When ZrCr2Mn (F-43m, No. 216) (same cell size and shape as TiCr2Mn) is calculated with r2SCAN (remark: doubtful), the density of states within about 0.2 eV of the Fermi energy is 0.498 states/eV per atom, the average v_F is 4.495 10⁵ m/s, the spin polarization P close to the Fermi level is -39.09 % and the largest atomic spin magnetic moment is 1.974 μ_B.